First-principles data

Pb4 Se1 Sn1 Te4 (I4mm) by GGA-PBEsol (remark: without LO-TO splitting) → highest Γ-point phonon frequency 120 cm-1
Ba3Zn2P4 (C2/m) by GGA-PBEsol (remark: without LO-TO splitting) → highest Γ-point phonon frequency 416 cm-1